First-principles data

crystal, space group, system, theory, remark, result
zinc-blende AsGa, "F-43m, cubic", "Ga_As-v_As pair, spin-polarized, total moment 1 μB at charge state -2 and 0 μB at charge state -3, not the lowest-energy structure but a metastable one at charge state -2", DD-r²SCAN, "one charge is never the lowest (negative U); the same atoms are lower as another defect; the carrier moves to other atoms on the way, and a lower barrier may exist; such barriers missed their lab check, and real ones can be far lower", Marcus barrier height for hole trapping at the defect with charge -3 0.88 eV
W_Hf defect near the amorphous HfO2/1L WS2 interface, -, "a-HfO2 side, 5.7 Å from interface 1, site with 6 O nearest neighbors", TASK, one site in one model; the same calculation in HSE06 missed its lab check, effective correlation energy U for defect charge q = +1 0.59 eV
a-In–Ga–Zn–O with cation ratio In:Ga:Zn = 1:1:2, -, "O atom (bonded to 1 In, 1 Ga and 2 Zn at 1.79 to 2.39 Å), sample 7, generated by quenching, no defect introduced", r²SCAN with semicore states, such values missed their lab check; a learned potential made the glass, nuclear quadrupole coupling constant C_Q of ¹⁷O 3.16 MHz
amorphous HfO2 on amorphous Al2O3, -, "O vacancy (charge +2; 5.1 Å into the amorphous HfO2 from the interface; nearest its centre are Hf at 2.4 Å, O at 2.4 Å and O at 2.5 Å) in a stack", PBEsol on HSE06 geometries, atoms' shifts narrowly missed their lab check; one small model of the interface; includes a wider rearrangement of the stack, "initial-state Hf 4f BE with the defect minus that without it, for one atom 2.4 Å from the defect center 0.44 eV; initial-state O 1s BE with the defect minus that without it, for one atom 2.4 Å from the defect center 0.46 eV; initial-state O 1s BE with the defect minus that without it, for one atom 2.5 Å from the defect center 0.40 eV; initial-state O 1s BE with the defect minus that without it, for one atom 2.6 Å from the defect center 0.46 eV; initial-state O 1s BE with the defect minus that without it, for one atom 2.7 Å from the defect center 0.42 eV; defect-induced ΔE_B(Hf 4f) (initial state, one atom 2.7 Å from the defect center, lower of 2 distinct values there) 0.08 eV"
V_Si near the SiO2/Si0.75Ge0.25(001) interface (Si0.75Ge0.25 strain-relaxed), -, "1.2 Å into the Si0.75Ge0.25 from interface 1, at a site bonded to 1 Ge + 1 O + 2 Si", HSE06 hybrid DFT, one site in one model; its rebonding leaves an atom further out short of a bond, "total spin magnetic moment (q = -1) 1 Bohr magnetons; min. Si-Ge distance across vacancy (charge state -1) 2.60 angstrom; maximum Hirshfeld spin moment on a single atom (Si), charge state -1 0.47 Bohr magnetons"
surface reaction SiH2Cl2* → SiH2Cl* + Cl* on silicon-terminated Mo3Si(110) precovered with 3.7 PF3/nm², -, slab area 1.35 × 10⁻¹⁴ cm² per cell, optB88-vdW//rev-vdW-DF2, "not checked against measurements; the layer rearranges into a higher form than its reference, and a lower one may exist; an adsorbed state may be short-lived", reaction energy with each species adsorbed separately -0.24 eV
the intermediate in the aqueous cleavage of the Ge-O bond of Ge(GeH3)(OH)2-OGeH3 (a cluster model of germanium's native oxide) by OH⁻, -, "3 further explicit waters, etchant at 1 mol/L, associative path; at this point: adduct", ωB97M-V/SMD//B3LYP-D4, -, Wiberg bond index of the Ge–O bond to the leaving group 0.49; partial charge on the central Ge from IAO population analysis 1.34 e; leaving O atom charge (IAO) -0.92 e
hexagonal NTa, "P-62m, hexagonal", "point defect Au_Ta, lowest-energy inequivalent site", r2SCAN meta-GGA, not checked against measurements; may not be converged with the cell's size, solution energy of Au relative to bulk Au and bulk Ta 5.30 eV
N on O's site near the interface of amorphous HfO2 on amorphous InGaZn4O7, -, 0.5 Å into the amorphous InGaZn4O7 from interface 1, r2SCAN meta-GGA, one site in one model; one charge is only metastable; the glass itself may hold the carrier; the defect moves or rebonds away from this site; its depth differs with its charge; the same calculation in HSE06 missed its lab check, thermodynamic transition level ε(+3/+2) relative to the valence band maximum of amorphous InGaZn4O7 1.56 eV
amorphous In-Ga-Zn oxide (In:Ga:Zn = 1:3:6), -, "O atom (bonded to 4 Zn at 1.87 to 2.10 Å), defect-free, quenched sample 8", r²SCAN with semicore states, "such values missed their lab check; a learned potential made the glass; the sign means little, as η is near 1", nuclear quadrupole coupling constant C_Q of ¹⁷O -2.37 MHz
free-standing InSe monolayer with Cl at the Se site, -, -, HSE06 hybrid DFT, such values missed their lab check, (1+/1-) transition level above the valence band 1.90 eV; (1+/1-) transition level below the conduction band 0.36 eV; CTL (+1/-1) w.r.t. vacuum -4.53 eV
Mg adatom on a freestanding 2H-MoTe2 monolayer, -, -, r²SCAN+rVV10, not checked against measurements, binding energy of the free neutral atom to the sheet (positive if bound) 0.35 eV
the gas-phase oxidative addition IrH(CO)3 + SiH2Cl2 → IrH(SiH2Cl)Cl(CO)3, -, -, ωB97X-D3(BJ), -, "ΔS‡ (298 K, 1 bar, singlet path, vs. separated reactants) -182.8 J/(mol K); ZPE contribution to ΔH‡ relative to the separated reactants on the singlet surface 5.2 kJ mol⁻¹"
polar Pca2₁ Hf0.5Zr0.5O2 containing Ba on 6.25% of cation sites together with compensating O-site vacancies on 3.12% of O sites, -, "Hf15Zr15Ba2O62 SQS supercell, one configuration, matched to the polar phase's (111) plane at +2% biaxial strain, own lowest-energy orientation", r2SCAN meta-GGA, not checked against measurements; the best-oriented polar phase is strongly distorted, shortest pseudocubic lattice parameter 5.102 angstrom; middle pseudocubic lattice parameter 5.174 angstrom; longest edge of the pseudocubic cell 5.309 angstrom
monoclinic ZrO2, P21/c, "Ge on Zr's site next to Ti on Zr's site, charge +1, spin 1/2, about C1 symmetry, nucleus: Ti with 7 O at 1.84 to 2.44 Å, part of the defect, 2.02 Å from the atom with the most spin", r²SCAN on HSE06 geometries, "a lower, rearranged state exists", N↑ − N↓ in the atom's Voronoi cell -0.031 electrons
monoclinic HfO2, "P2_1/c, monoclinic", "point defect Rh_Hf, charge -2, spin 1/2, about C1 symmetry, nucleus: O with 2 Hf at 1.98 Å and 1 Rh at 2.20 Å, 2.2 Å from the atom with the most spin", HSE06 hybrid DFT, -, ¹⁷O principal hyperfine coupling constant (smallest in magnitude) -45.6 MHz; ¹⁷O principal hyperfine coupling constant (middle by magnitude) -46.5 MHz; largest-magnitude principal value of the ¹⁷O hyperfine tensor -94.1 MHz; core spin-polarisation contribution to A_iso(¹⁷O) 12.7 MHz
rhombohedral GaInO4Zn, "R3m, rhombohedral", "point defect Co_Zn, direction-averaged, ordered cell, neutral charge state with 3 unpaired electrons, n_def = 1×10^20 cm^-3", r²SCAN + T-matrix and Boltzmann transport, "this method missed its lab check; leaves out scattering by the defect's spin or reorientation; the real, disordered material conducts heat much less well; probably a little high, from the phonon mesh", drop in κ_lat at T = 300 K 0.93 %; thermal resistivity increment ΔW (300 K) 0.39 m K/kW
Mn-doped zinc-blende ZnO (4.17% of cations replaced), -, "fully relaxed Zn46Mn2O48 supercell, one special quasi-random structure", r2SCAN meta-GGA, the same calculation in HSE06 missed its lab check, computed band gap (counting any defect levels) 0.27 eV
amorphous In-Ga-O with In:Ga = 2:1, -, "O atom (bonded to 3 In and 1 Ga at 1.85 to 2.39 Å), sample 7, generated by quenching, no defect introduced", LAK on r²SCAN geometries, such values missed their lab check; a learned potential made the glass, nuclear quadrupole coupling constant C_Q of ¹⁷O 2.27 MHz
"In2SSe bilayer of GaSe-type layers in AbbA BaaB stacking, the lower layer S-In-In-Se and the upper Se-In-In-S from the bottom", -, "stacking notation starts at the bottom, capitals mark anions", optB86b-vdW, not checked against measurements, VBM energy with the top-side vacuum level set to zero -6.159 eV; E_CBM − E_vac (top side) -5.006 eV
cubic InP, "F-43m, cubic", "Mg_In-P_In pair, charge +1, atom: Mg with 4 P at 2.48 to 2.63 Å, part of the defect", PBEsol ΔSCF on r²SCAN geometries, "such values missed their lab check, which had only other elements; one k-point can split like atoms by about 0.3 eV; the frozen core may make Mg's shifts 10 to 20% too large", Mg 2p XPS chemical shift vs. Mg on the In site (q = -1) 0.65 eV
monatomic hydrogen adsorbed on the (110) facet of CoAl terminated by both Al and Co after uptake of 3.3 iodine adatoms per square nanometer, -, slab area 0.91 × 10⁻¹⁴ cm² per cell, RPBE//rev-vdW-DF2, the same calculation in rev-vdW-DF2 missed its lab check on clean surfaces, E_form (ref. H2(g)) -0.69 eV; shift in adsorption energy vs. the clean surface (positive if weaker) -0.09 eV
splitting of adsorbed WOF into adsorbed WF and one O adatom on the Si-terminated (112) face of tetragonal WSi2 precovered with oxygen at an areal density of 9.6 atoms/nm², -, slab area 1.24 × 10⁻¹⁴ cm² per cell, optB88-vdW//rev-vdW-DF2, "this method puts whole depositions too far uphill; the surface itself rearranges; the layer rearranges into a higher form than its reference, and a lower one may exist; the layer rearranges into a lower form than its reference; an adsorbed state may be short-lived; the layer has a lower arrangement that the search missed; the search may have missed a lower arrangement of the layer; may include a further rebuilding of the surface", reaction energy with each species adsorbed separately -0.08 eV
F-for-O substitution in amorphous In-Ga oxide with 1 In to every 2 Ga, -, "oxygen site, original nearest neighbors: Ga 1.84 Å, In 2.11 Å, In 2.19 Å", r2SCAN meta-GGA, a learned potential made the glass; not checked against measurements; one site in one model, "Fermi level, counted upwards from the conduction band minimum, at which the ion takes two electrons and parts into a neutral O vacancy and a distant ion (charge +1) 0.48 eV"
gaseous Hf(OMe)4(NMe3), -, name: tetramethoxo(trimethylamine)hafnium, binary-encounter-Bethe (BEB) theory on G0W0 levels//ωB97X-D3(BJ), not checked against measurements, total electron-impact ionization cross section at 70 eV 36.5 Å²; total electron-impact ionization cross section at 100 eV 36.0 Å²; total electron-impact ionization cross section at 200 eV 29.2 Å²; total electron-impact ionization cross section at 500 eV 17.4 Å²; total electron-impact ionization cross section at 1000 eV 10.6 Å²
"TaBr* → Ta* + Br* on Al3Ta(110), Al termination, C precoverage 9.3 nm⁻²", -, slab area 1.4 × 10⁻¹⁴ cm² per cell, rev-vdW-DF2, the layer has a lower arrangement that the search missed; the surface itself rearranges; the search may have missed a lower arrangement of the layer; may include a further rebuilding of the surface, "r(Ta···Br) of the scissile bond in the transition structure 4.05 angstrom; absolute value of the transition-state imaginary frequency, frozen slab 28 cm⁻¹; net atomic Bader charges summed over the adsorbate in the transition state 0.66 e; zero-point energy contribution to the forward activation barrier -0.01 eV"
4H-polytype SiC(0001) with every topmost Si atom bearing one OH, -, "ordered monolayer of the aminosilane C8H21NSi (O-H* + R-SiMe2(NMe2) → O-SiMe2R* + HNMe2, R = butyl), molecules packed at 2.44 per nm², 1 to a cell", r²SCAN+rVV10 on rev-vdW-DF2 geometries, not checked against measurements; on the hexagonally stacked one of this polytype's two terraces, grafting energy per molecule from the vapour onto the ungrafted surface (favourable when negative) -0.46 eV
"loss of one H atom from adsorbed HCOOH to the Mo(110) surface, leaving HCOO* and H*, at a (CH3)3CN precoverage of 1.7 per nm²", -, slab area 1.75 × 10⁻¹⁴ cm² per cell, harmonic transition-state theory on rev-vdW-DF2, this method missed its lab check on clean surfaces' barriers; any barrier to entering the layer is left out; further bonds break past the saddle, "log10 γ (reaction probability per gas-phase collision with the surface, no blocking by the layer, 300 °C) 0.0"
Si(100)-2×1 saturated with one OH and one H per dimer (OH groups aligned on one side of the row), -, "band of the bend of SiH bonded to three Si (2 modes per cell) at the reacting site before the step O-H* + O-HfCl3* → (O)2HfCl2* + HCl (earlier: HfCl4 binds at O-H and loses Cl as HCl), computational cell 1.2 nm² in area", r²SCAN+rVV10, -, harmonic frequency ω of the band's lowest-frequency mode 594 cm⁻¹; maximum harmonic wavenumber among the band's modes 619 cm⁻¹
Ta(110) with 0.8 Br per nm² on its terrace, -, "etch step *TaBr + *Br → TaBr2(g) (the Ta is an adatom, and takes Br from the terrace), 1.23 nm² cell", transition-state theory on rev-vdW-DF2//r²SCAN+rVV10, not checked against measurements; its electronic state is in doubt; the products lie above the transition state, "log10 of the rate constant of the barrier-crossing step at 25 °C, with k in s⁻¹ 3.2; log10 of the rate constant of the barrier-crossing step at 250 °C, with k in s⁻¹ 7.2; log10 of the rate constant of the barrier-crossing step at 600 °C, with k in s⁻¹ 9.3"
beta-Ga2O3, "C2/m, monoclinic", "Hf_Ga-H_i pair, lowest-energy structure taken separately for each charge", HSE06 hybrid DFT, not checked against measurements, "Ω_rel at q = 0 11.9 Å³; rate of change of formation energy with (001) in-plane biaxial tensile strain at charge 0 -232 meV/%; dE_f/dε (uniaxial stress ∥ [100], tensile ε > 0, q = 0) -64 meV/%"
gaseous Ga(OH)(Me-amd)2, -, "name: bis(N,N'-dimethylacetamidinato)(hydroxo)gallium", ωB97M-V//ωB97X-D3(BJ), the ion is at best metastable, "Ga 4p weight in the excess-electron MO of the rearranged anion 37 %; Ga 4s weight in the excess-electron MO of the rearranged anion 28 %; N 2p weight in the excess-electron MO of the rearranged anion 12 %; O 2p weight in the excess-electron MO of the rearranged anion 9 %; excess-electron MO character beyond the occupied free-atom AO shells in the rearranged anion 5 %; excess-electron orbital RMS radius, rearranged anion 2.0 angstrom"